Calculated properties

| Crystal | Space group | Case | Theory | Remark | Result |
|---|---|---|---|---|---|
| TaNb5Ir2 | P-4m2 | neutral Nb vacancy (site 1 of 2), 32-atom cell, from the pure elements | PET-MAD-S 1.6 (machine-learned potential) | - | formation energy 2.78 eV |
| inverse Heusler CoFe2Si(110) surface | F-43m | 5.9-Å-thick slab | optB88-vdW | doubtful: it includes the strain energy of another functional's geometry | surface energy 2.46 J/m2 |
| AuNaO2(100) surface | Cmcm | 3.6-Å-thick slab | PBEsol | - | surface energy 0.19 J/m2 |
| Pd3Se | I-4 | - | PBEsol | - | lattice constant a 10.09 Å; lattice constant c 4.848 Å; density 10.72 g/cm³; mean distance to the nearest neighbour 2.484 Å; shortest distance between two atoms 2.448 Å |